Computed values

Q: What does r2SCAN give for Pd4AgAu in P2/c, no. 13?
A: The electrons per atom (filled shells, Pd 4d) is 9.4, the band centre from the Fermi level (filled shells, Pd 4d) is -2.05 eV, the electrons per atom (filled shells, Ag 4d) is 9.8, the band centre from the Fermi level (filled shells, Ag 4d) is -4.07 eV, the electrons per atom (filled shells, Au 5d) is 9.7 and the band centre from the Fermi level (filled shells, Au 5d) is -3.91 eV.

Q: What does r2SCAN+rVV10 give for Rb8O3Br2 in P63mc?
A: The electrons per atom (filled shells, Rb 4p) is 6.0, the band centre from the valence band top (filled shells, Rb 4p) is -11.16 eV, the electrons per atom (filled shells, O 2p) is 5.4, the band centre from the valence band top (filled shells, O 2p) is -0.24 eV, the electrons per atom (filled shells, Br 4p) is 5.8 and the band centre from the valence band top (filled shells, Br 4p) is -3.42 eV.

Q: What does r2SCAN give for ZrNi5 in P6/mmm, no. 191?
A: The electrons per atom (filled shells, Zr 4d) is 3.1, the band centre from the Fermi level (filled shells, Zr 4d) is -2.88 eV, the electrons per atom (filled shells, Ni 3d) is 8.8 and the band centre from the Fermi level (filled shells, Ni 3d) is -2.21 eV.

Q: What does r2SCAN give for ScZr4Ru5 in P4/mmm, no. 123?
A: The electrons per atom (filled shells, Sc 3d) is 1.8, the band centre from the Fermi level (filled shells, Sc 3d) is -2.03 eV, the electrons per atom (filled shells, Zr 4d) is 2.9, the band centre from the Fermi level (filled shells, Zr 4d) is -2.74 eV, the electrons per atom (filled shells, Ru 4d) is 7.4 and the band centre from the Fermi level (filled shells, Ru 4d) is -2.44 eV.

Q: What does r2SCAN give for BaAg2GaS4 in I222, no. 23?
A: The electrons per atom (filled shells, Ag 4d) is 9.7, the band centre from the Fermi level (filled shells, Ag 4d) is -3.75 eV, the electrons per atom (filled shells, Ba 5p) is 6.0, the band centre from the Fermi level (filled shells, Ba 5p) is -12.10 eV, the electrons per atom (filled shells, Ga 4s) is 1.0 and the band centre from the Fermi level (filled shells, Ga 4s) is -7.95 eV.

Task: estimate the r2SCAN+rVV10 result for RbSrSbCl6 in P312.
Answer: electrons per atom (filled shells, Rb 4p) 6.0, band centre from the valence band top (filled shells, Rb 4p) -9.26 eV, electrons per atom (filled shells, Sb 5s) 2.0, band centre from the valence band top (filled shells, Sb 5s) -6.86 eV, electrons per atom (filled shells, Sb 5p) 1.9 and electrons per atom (filled shells, Cl 3p) 5.6

Q: What does r2SCAN+U give for Fe5Sb(PO4)6 in P1, no. 1?
A: The electrons per atom (filled shells, Fe 3d) is 5.8, the band centre from the valence band top (filled shells, Fe 3d) is -5.41 eV, the electrons per atom (filled shells, Sb 5s) is 0.7, the band centre from the valence band top (filled shells, Sb 5s) is -11.65 eV, the electrons per atom (filled shells, Sb 5p) is 1.1 and the band centre from the valence band top (filled shells, Sb 5p) is -8.39 eV.

Task: estimate the r2SCAN+U result for Cu2Mn3Cr(PO4)6 in P1.
Answer: electrons per atom (filled shells, P 3p) 1.0, band centre from the valence band top (filled shells, P 3p) -6.06 eV, electrons per atom (filled shells, O 2p) 5.0 and band centre from the valence band top (filled shells, O 2p) -3.90 eV